Calculated properties

YIrH<sub>6</sub> (#166) | r2SCAN meta-GGA | lowest zone-centre optic mode frequency (negative when imaginary) 60.85 cm^-1